- SnGeSi4N8 (Pm, #6): WC (remark: doubtful: it includes the strain energy of another functional's geometry) mixing enthalpy with respect to P21/m GeSi2N4 and P21/m SnSi2N4 20.11 meV per atom